Simulation summary

| Compound | Space group | Theory | Magnetization M [μ_B/atom] |
|---|---|---|---|
| SrBrCl | P-62m | r²SCAN | 0.00 |
| In5Sb | P-42m | r2SCAN+rVV10 | 0.00 |
| Na7As3H2 | I4/mmm | GGA-PBEsol | 0.00 |
| PbHgI4 | C2/m | rev-vdW-DF2 | 0.00 |
| LiLa2SbO6 | C2/m | r²SCAN | 0.00 |
| Li2BaAs2 | I4/mmm | r²SCAN | 0.00 |
| Ba2HgAs2 | Ibam | r2SCAN+rVV10 | 0.00 |
| BaPt2 | P4_332 | GGA-PBE | 0.00 |